When Ge4S2SeTe [Pm, #6] ((001) biaxial strain, ε = -1%) is calculated with DFT (LDA), the computed band gap is 0.5 eV.